Within HSE, rocksaline MgMoN2 is found to have a mean electron effective mass of 0.50 m_e. Within GLLB-SC, trigonal In4Ga2Se5S in No. 156 is found to have a mean electron effective mass of 0.15 m_e. trigonal Ga2Al2NP3 in No. 156 was studied in r²SCAN, where its mean electron effective mass equals 0.19 m_e. CuCd2GaS4 in I-42m (-0.5% uniaxial strain along [001]) was studied in HSE, where its mean electron effective mass equals 0.18 m_e. Within r²SCAN, orthorhombic Zn2AlNSe2 in No. 36 is found to have a mean electron effective mass of 0.18 m_e. Within r2SCAN+D4, orthorhombic CsInZnSe2 in No. 67 is found to have a mean electron effective mass of 0.24 m_e. cubic RbNaCu2H4 in No. 216 was studied in GGA-PBEsol, where its mean electron effective mass equals 0.50 m_e. Within HSE, triclinic Sr4As2ClBr in No. 2 is found to have a mean electron effective mass of 0.39 m_e. Within rev-vdW-DF2, triclinic In2AlGa3Se6 in No. 2 (ordered, space group P-1, 40% unlike pairs) is found to have a mean electron effective mass of 0.18 m_e. Within r²SCAN, trigonal Na2LiCoH6 in No. 164 is found to have a mean electron effective mass of 0.71 m_e. Al2Ga2S5Se in C2 (-0.75% biaxial strain in the (001) plane) was studied in HSE, where its mean electron effective mass equals 0.47 m_e. Ca6HfS8 in Fm-3m (-1.5% uniaxial strain along [111]) was studied in HSE, where its mean electron effective mass equals 0.54 m_e.